Computed values

## 4H-SiC (space group P6₃mc), Cr_Si, 4H polytype, charge -2, spin 2, on the quasi-cubic site of Si, about C3v symmetry, nucleus: C with 3 Si at 1.81 to 1.83 Å and 1 Cr at 2.07 Å, 2.07 Å from the atom with the most spin, mean of 3 alike
hybrid DFT (HSE06) results
isotropic ¹³C hyperfine coupling constant: -10.2 MHz
¹³C anisotropic hyperfine parameter b (A∥ = a + 2b): -0.70 MHz
Voronoi spin population of the atom: 0.018 electrons
s-orbital spin population in the atom's PAW sphere: -0.006 electrons
net p-electron spin within the atom's projector augmented-wave sphere: -0.020 electrons